Calculated properties

Compound; System; Functional; Remark; Isotropic component of the ¹⁷⁷Hf hyperfine tensor [MHz]; ¹⁷⁷Hf anisotropic hyperfine parameter b (A∥ = a + 2b) [MHz]
ferroelectric orthorhombic HfO2; Zr_Hf–V_O complex, charge -1, spin 1/2, on the O site with 4 Hf at a mean 2.18 Å, about C1 symmetry, nucleus: Hf with 7 O at 2.04 to 2.22 Å, 3.93 Å from the atom with the most spin; HSE; "hardly checked against measurements for such a metal; the electron may be partly the host's own; the orbital term is left out, and may be large; the isotropic part lacks core polarization"; 8.69; 0.41